First-principles data

At the HSE06 level, a F atom occupying a S lattice site (next to 2 Cu and 2 Ge) in Cu2GeS3 (space group Imm2) (site fraction 1/15) shows a DOS near EF (about ±0.4 eV) of 0.178 states/eV per atom.
According to EAM (force field), AlCuNi6 (space group C2/m) has a volume per atom of 12 Å^3/atom.
According to r2SCAN+SOC, a neutral La antisite on the Rh site (site 2 of 3) in As3AuLa2Rh4 (space group P-4m2) (supercell of 30 atoms) (remark: doubtful: the average over energy may be far from the value at the Fermi level itself, and can even change the other way) has a DOS near EF (about ±0.4 eV) of 0.490 states/eV per atom.
At the HSE06 level, B6C3LaPu2 (space group R-3m) (remark: not the ground state) shows a DOS near EF (about ±0.4 eV) of 0.221 states/eV per atom, a DOS spin polarization near EF of 15.11 % and a max. atomic spin moment ms of 4.346 μB.